Simulation summary

With MACE-MPA-0 (machine-learned potential), we obtain for SrLuCuS<sub>3</sub> (space group Cmcm) a formation energy of -1.7 eV/atom.